Task: estimate the RPBE//rev-vdW-DF2 result for adsorbed AlF on Rh(111) (remark: the same calculation in rev-vdW-DF2 missed its lab check on binding energies).
Answer: harmonic free energy of adsorption at 10 Pa (200 °C) -1.61 eV, harmonic free energy of adsorption at 10 Pa (300 °C) -1.38 eV and harmonic free energy of adsorption at 10 Pa (400 °C) -1.15 eV

Q: What does RPBE//rev-vdW-DF2 give for MoF4 adsorbed on Si-terminated hexagonal MoSi2(10-11) (remark: the same calculation in rev-vdW-DF2 missed its lab check on binding energies; the surface itself rearranges)?
A: The harmonic free energy of adsorption at 10 Pa (200 °C) is 0.40 eV, the harmonic free energy of adsorption at 10 Pa (300 °C) is 0.71 eV and the harmonic free energy of adsorption at 10 Pa (400 °C) is 1.02 eV.

Task: estimate the optB88-vdW//rev-vdW-DF2 result for SiCl3OCH(CH3)2 adsorbed on Si-terminated C54-TiSi2(111) (remark: the same calculation in rev-vdW-DF2 missed its lab check on binding energies).
Answer: harmonic free energy of adsorption at 10 Pa (200 °C) 0.60 eV, harmonic free energy of adsorption at 10 Pa (300 °C) 0.87 eV and harmonic free energy of adsorption at 10 Pa (400 °C) 1.13 eV

Q: What does RPBE//rev-vdW-DF2 give for MoOF4 adsorbed on Mo(321) (remark: the same calculation in rev-vdW-DF2 missed its lab check on binding energies; some starts fell apart, so it may be short-lived)?
A: The harmonic free energy of adsorption at 10 Pa (200 °C) is -1.39 eV, the harmonic free energy of adsorption at 10 Pa (300 °C) is -1.12 eV and the harmonic free energy of adsorption at 10 Pa (400 °C) is -0.85 eV.

Q: What does optB88-vdW//rev-vdW-DF2 give for Al(C₂H₅)₂I adsorbate on Al₃Ti(110), Al-terminated (remark: the same calculation in rev-vdW-DF2 missed its lab check on binding energies; some starts fell apart, so it may be short-lived)?
A: The harmonic free energy of adsorption at 10 Pa (200 °C) is 0.00 eV, the harmonic free energy of adsorption at 10 Pa (300 °C) is 0.28 eV and the harmonic free energy of adsorption at 10 Pa (400 °C) is 0.56 eV.

Q: What does rev-vdW-DF2 give for CH3NHCHCH2 adsorbed on Co(0001) (remark: this method missed its lab check on binding energies)?
A: The harmonic free energy of adsorption at 10 Pa (200 °C) is -0.14 eV, the harmonic free energy of adsorption at 10 Pa (300 °C) is 0.15 eV and the harmonic free energy of adsorption at 10 Pa (400 °C) is 0.44 eV.

Task: estimate the r²SCAN+rVV10//rev-vdW-DF2 result for Al(N(CH3)2)2(CH3) adsorbed on Al-terminated Al3Ta(110) (remark: the same calculation in rev-vdW-DF2 missed its lab check on binding energies).
Answer: harmonic free energy of adsorption at 10 Pa (200 °C) -1.44 eV, harmonic free energy of adsorption at 10 Pa (300 °C) -1.10 eV and harmonic free energy of adsorption at 10 Pa (400 °C) -0.77 eV

Q: What does rev-vdW-DF2 give for CH₃NC(CH₃)NCH₂ adsorbed on the Co/Si-terminated CoSi(100) surface (remark: this method missed its lab check on binding energies)?
A: The harmonic free energy of adsorption at 10 Pa (200 °C) is -1.59 eV, the harmonic free energy of adsorption at 10 Pa (300 °C) is -1.28 eV and the harmonic free energy of adsorption at 10 Pa (400 °C) is -0.98 eV.

Task: estimate the optB88-vdW//rev-vdW-DF2 result for Al(Me-amd)(C2H5)2 adsorbed on Al-terminated θ-CuAl2(001) (Me-amd: N,N'-dimethylacetamidinate) (remark: the same calculation in rev-vdW-DF2 missed its lab check on binding energies).
Answer: harmonic free energy of adsorption at 10 Pa (200 °C) -0.20 eV, harmonic free energy of adsorption at 10 Pa (300 °C) 0.17 eV and harmonic free energy of adsorption at 10 Pa (400 °C) 0.53 eV

Q: What does r²SCAN+rVV10//rev-vdW-DF2 give for surface-bound SiBr₂I₂ on (210)-oriented TiSi (silicon termination, axial lengths b < c < a) (remark: the same calculation in rev-vdW-DF2 missed its lab check on binding energies; an adsorbate has partly split; some starts fell apart, so it may be short-lived)?
A: The harmonic free energy of adsorption at 10 Pa (200 °C) is -0.71 eV, the harmonic free energy of adsorption at 10 Pa (300 °C) is -0.45 eV and the harmonic free energy of adsorption at 10 Pa (400 °C) is -0.18 eV.

Q: What does RPBE//rev-vdW-DF2 give for AlH2(dmap) adsorbed on Cu(111) (dmap: 1-dimethylamino-2-propoxide) (remark: the same calculation in rev-vdW-DF2 missed its lab check on binding energies; some starts fell apart, so it may be short-lived)?
A: The harmonic free energy of adsorption at 10 Pa (200 °C) is 0.79 eV, the harmonic free energy of adsorption at 10 Pa (300 °C) is 1.06 eV and the harmonic free energy of adsorption at 10 Pa (400 °C) is 1.33 eV.

Q: What does r²SCAN+rVV10//rev-vdW-DF2 give for Rh(CH₂CHCH₂)₃ on MnP-type RhSi(011), Si-terminated, in the b < a < c axis setting (remark: the same calculation in rev-vdW-DF2 missed its lab check on binding energies)?
A: The harmonic free energy of adsorption at 10 Pa (200 °C) is -0.14 eV, the harmonic free energy of adsorption at 10 Pa (300 °C) is 0.15 eV and the harmonic free energy of adsorption at 10 Pa (400 °C) is 0.43 eV.

Task: estimate the r²SCAN+rVV10//rev-vdW-DF2 result for WOCl3 adsorbed on Si-terminated tetragonal WSi2(112) (remark: the same calculation in rev-vdW-DF2 missed its lab check on binding energies; the surface itself rearranges; some starts fell apart, so it may be short-lived).
Answer: harmonic free energy of adsorption at 10 Pa (200 °C) -1.73 eV, harmonic free energy of adsorption at 10 Pa (300 °C) -1.41 eV and harmonic free energy of adsorption at 10 Pa (400 °C) -1.10 eV

Q: What does optB88-vdW//rev-vdW-DF2 give for SiI₄ on the Si-terminated PtSi(011) surface (axes b < a < c) (remark: the same calculation in rev-vdW-DF2 missed its lab check on binding energies; a pose with a barely broken bond is lower; some starts fell apart, so it may be short-lived)?
A: The harmonic free energy of adsorption at 10 Pa (200 °C) is 0.48 eV, the harmonic free energy of adsorption at 10 Pa (300 °C) is 0.74 eV and the harmonic free energy of adsorption at 10 Pa (400 °C) is 1.00 eV.

Task: estimate the r²SCAN+rVV10//rev-vdW-DF2 result for cyclopentadiene on the Ir(111) surface (remark: the same calculation in rev-vdW-DF2 missed its lab check on binding energies).
Answer: harmonic free energy of adsorption at 10 Pa (200 °C) -1.43 eV, harmonic free energy of adsorption at 10 Pa (300 °C) -1.14 eV and harmonic free energy of adsorption at 10 Pa (400 °C) -0.85 eV

Q: What does r²SCAN+rVV10//rev-vdW-DF2 give for Al(N(CH3)2)2(iPr-amd) adsorbed on Al/Co-terminated CoAl(110) (iPr-amd: N,N'-diisopropylacetamidinate) (remark: the same calculation in rev-vdW-DF2 missed its lab check on binding energies; the slab's lower magnetic state isn't used)?
A: The harmonic free energy of adsorption at 10 Pa (200 °C) is -0.24 eV, the harmonic free energy of adsorption at 10 Pa (300 °C) is 0.13 eV and the harmonic free energy of adsorption at 10 Pa (400 °C) is 0.50 eV.

Task: estimate the optB88-vdW//rev-vdW-DF2 result for AlBr₂I adsorbed on the Al/Sc-terminated Al₃Sc(111) surface (remark: the same calculation in rev-vdW-DF2 missed its lab check on binding energies; some starts fell apart, so it may be short-lived).
Answer: harmonic free energy of adsorption at 10 Pa (200 °C) -0.96 eV, harmonic free energy of adsorption at 10 Pa (300 °C) -0.70 eV and harmonic free energy of adsorption at 10 Pa (400 °C) -0.44 eV

Task: estimate the rev-vdW-DF2 result for SiH₂Br₂ adsorbate on NbSi₂(101̄2), Si-terminated (remark: this method missed its lab check on binding energies; some starts fell apart, so it may be short-lived).
Answer: harmonic free energy of adsorption at 10 Pa (200 °C) 0.20 eV, harmonic free energy of adsorption at 10 Pa (300 °C) 0.46 eV and harmonic free energy of adsorption at 10 Pa (400 °C) 0.72 eV

Task: estimate the RPBE//rev-vdW-DF2 result for CH3NH2 adsorbed on Al-terminated RuAl(100) (remark: the same calculation in rev-vdW-DF2 missed its lab check on binding energies; the program warned about an electronic state).
Answer: harmonic free energy of adsorption at 10 Pa (200 °C) 0.64 eV, harmonic free energy of adsorption at 10 Pa (300 °C) 0.88 eV and harmonic free energy of adsorption at 10 Pa (400 °C) 1.12 eV

Task: estimate the rev-vdW-DF2 result for adsorbed NO on Ru(0001) (remark: this method missed its lab check on binding energies).
Answer: harmonic free energy of adsorption at 10 Pa (200 °C) -1.64 eV, harmonic free energy of adsorption at 10 Pa (300 °C) -1.39 eV and harmonic free energy of adsorption at 10 Pa (400 °C) -1.14 eV

Q: What does RPBE//rev-vdW-DF2 give for MoOCl₄ adsorbate on Mo₅Si₃(110), Si-terminated (remark: the same calculation in rev-vdW-DF2 missed its lab check on binding energies)?
A: The harmonic free energy of adsorption at 10 Pa (200 °C) is -0.05 eV, the harmonic free energy of adsorption at 10 Pa (300 °C) is 0.25 eV and the harmonic free energy of adsorption at 10 Pa (400 °C) is 0.54 eV.

Task: estimate the rev-vdW-DF2 result for Al(N(CH3)2)2(EtCp) adsorbed on Al/Ni-terminated NiAl(110) (remark: this method missed its lab check on binding energies).
Answer: harmonic free energy of adsorption at 10 Pa (200 °C) -0.86 eV, harmonic free energy of adsorption at 10 Pa (300 °C) -0.51 eV and harmonic free energy of adsorption at 10 Pa (400 °C) -0.16 eV

Q: What does r²SCAN+rVV10//rev-vdW-DF2 give for cyclo[C(CHCH3)CHCHCHCH] adsorbed on Si-terminated IrSi(011) (axes b < a < c) (remark: the same calculation in rev-vdW-DF2 missed its lab check on binding energies)?
A: The harmonic free energy of adsorption at 10 Pa (200 °C) is -1.16 eV, the harmonic free energy of adsorption at 10 Pa (300 °C) is -0.85 eV and the harmonic free energy of adsorption at 10 Pa (400 °C) is -0.55 eV.

Task: estimate the RPBE//rev-vdW-DF2 result for CH₃CHNCH₃ adsorbed on the Ni/Si-terminated NiSi(111) surface (remark: the same calculation in rev-vdW-DF2 missed its lab check on binding energies).
Answer: harmonic free energy of adsorption at 10 Pa (200 °C) 0.39 eV, harmonic free energy of adsorption at 10 Pa (300 °C) 0.68 eV and harmonic free energy of adsorption at 10 Pa (400 °C) 0.97 eV